Task: estimate the r2SCAN meta-GGA result for Li in solid solution in AlOs in #221 (element-rich limits at μ_i = μ_i(pure element) or where a vacancy formation energy reaches zero, other compounds neglected) (remark: this method missed its lab check; this route is in doubt).
Answer: equilibrium activation energy of diffusion by Os vacancies, from its most stable site (Os-rich) 4.11 eV, equilibrium activation energy of diffusion by Al vacancies, from its most stable site (Os-rich) 6.48 eV, equilibrium activation energy of diffusion by Os vacancies, from its most stable site (Al-rich) 3.22 eV and equilibrium activation energy of diffusion by Al vacancies, from its most stable site (Al-rich) 9.14 eV